First-principles data

Si, S(Si)–Pt(Si) pair, M_tot = 1 μ_B at q = +1, M_tot = 2 μ_B at q = 0 / DD-r2SCAN (remark: the spin is unsure; from an extrapolated curve; such barriers missed their lab check, and real ones can be far lower) / ΔE_b for hole capture, q = 0 (classical, from potential energy curves along the configuration coordinate): 0.60 eV
lone rhenium atom on a free-standing one-layer 1T-ZrS₂ membrane with one missing S atom in the top face, adsorbed state reached from the upper face, periodic substrate layer of 47 atoms / r2SCAN+rVV10 / E_HOMO − E_vac (atom side): -5.79 eV / ε_LUMO relative to E_vac on the atom's side: -5.04 eV
NiSi₂ in #225, Co interstitial migration / optB86b-vdW on r2SCAN geometries (remark: not checked against measurements) / barrier to long-range 3D migration: 2.63 eV / dissolution energy of Co at the rate-limiting saddle point (reference: bulk cobalt): 2.78 eV / energy of the true interstitial relative to the lowest-energy configuration, in which it occupies a host site: 0.47 eV / diffusion barrier between interstitial sites, excluding paths that rest on a host atom's site: 5.16 eV
EtOH on the clean IrO₂(110) surface, coverage 0.83 per nm², reacted: split into C2H5O (on Ir) and H (on O), 1 O-H bond opened / vdW-DF2 (remark: the same calculation in r2SCAN+rVV10 missed its lab check; the thin slab distorts; other products may be lower) / reactive adsorption energy E_ads vs. gas-phase adsorbate (more negative = stronger binding): -2.22 eV
ligand loss from Al(N(CH₃)₂)2F* to give Al(N(CH₃)₂)F* and N(CH₃)₂* on aluminum/ruthenium-terminated RuAl(110) / harmonic transition-state theory on RPBE//rev-vdW-DF2 / log10 of the forward rate constant in s⁻¹ at 200 °C: 5.3 / log10 of the forward rate constant in s⁻¹ at 300 °C: 6.6 / log10 of the forward rate constant in s⁻¹ at 400 °C: 7.5 / base-10 logarithm of the per-site reverse rate constant in s⁻¹ at 300 °C and unit coverages: 8.6 / log10 of the reactive uptake coefficient per gas-surface collision at T = 300 °C: -3.2
ordered Hf₀.₅Zr₀.₅O₂ in #7, N(O)–Ga(Hf) pair, alloy with ordered site occupancies, energetically preferred defect structure taken separately for each charge / DD-r2SCAN (remark: the supercell may bias an open shell's anisotropy; not checked against measurements) / dΔE_f/dε for (001) in-plane biaxial strain (positive in tension), q = +1, ε_F = 0 at the VBM: -30 meV/% / strain coefficient of the formation energy for uniaxial stress along [100], tension positive, charge state q = +1, E_F = VBM: -3 meV/%
monoclinic ZrO₂ in #14, Pb(Zr) center, charge +1, spin 1/2, about C1 symmetry, nucleus: Pb with 7 O at 2.09 to 2.49 Å, part of the defect, 2.49 Å from the atom with the most spin / DD-PBE0 on HSE06 geometries (remark: the isotropic part lacks core polarization) / A_iso(²⁰⁷Pb): -424 MHz / anisotropic ²⁰⁷Pb hyperfine constant b (A∥ = a + 2b): 1.72 MHz
a-GaZnO (Ga:Zn = 1:1), Zn atom (bonded to 4 O; 3.30 Å from the defect) at an O vacancy (charge +2; the missing O was bonded to 2 Ga and 1 Zn; nearest metals Zn at 2.0 Å, Ga at 2.2 Å, Ga at 2.9 Å, Zn at 3.3 Å and Ga at 3.5 Å) / LAK on r2SCAN geometries (remark: such values missed their lab check; a learned potential made the glass) / ⁶⁷Zn quadrupole coupling C_Q (eQV_zz/h): 25.1 MHz
AlAu in #11, N at a vacancy of Au near Au on Al's site, replacing one 2e Al atom whose nearest neighbor is Au at 2.61 Å, cell with β = 92° / PBEsol + defect scattering theory (remark: not checked against measurements; less reliable, as a host atom has left its site; may depend on the cell's size) / direction-averaged residual resistivity per atomic percent in the dilute limit: 35.0 μΩ cm per at.%
rhombohedral Bi₂Se₃, Si(Bi) center / DD-RSH-CAM (remark: this method missed its lab check) / q_max (stable charge states): 1 e / lowest stable charge state q: 0.00 e
La on Mo's site in amorphous Mo2C, mean over sites / RPBE on r2SCAN geometries (remark: not checked against measurements; a learned potential made the glass) / E_sub with μ_La and μ_Mo set to the bulk elements: 2.38 eV
InP(110) (clean surface), etch step *In + *PH2 + HF(g) → *In-F + PH3(g) (HF turning PH2 into PH3; once the site has reacted with 2 HF), cell area 1.47 nm² / HSE06-D3(BJ)//r2SCAN+rVV10 (remark: its k-points omit Γ, so the gap may be too wide; the saddle covers only a later part of the step) / theoretical band gap of the thin slab at the transition state, including surface states: 2.34 eV